Simulation summary

PBE predicts that ordered Sn0.5Ge0.5(11-20) surface in No. 166 (8.8-Å-thick slab passivated with hydrogen) has an electron affinity of 4.3 eV.

PBE+D3(BJ) predicts that a free-standing 2D crystal of Nb4SiTe4 in No. 55 (1L) has an electron affinity of 4.7 eV.

LDA gives indium arsenide(110) surface (13.1 Å slab) an electron affinity of 4.6 eV. When it is measured, the electron affinity is 4.9 eV (single crystal, (110) face, photoelectric threshold minus gap).

HSE06@PBE gives Al6P3Sb2As(100) surface in No. 5 (12.3 Å slab) an electron affinity of 4.1 eV.